First-principles data

With GW (G0W0@LDA), we obtain for zinc blende GaP a computed VBM–CBM gap of 2.34 eV. Experimentally, it has a band gap of 2.24 eV (sphalerite, 298 K).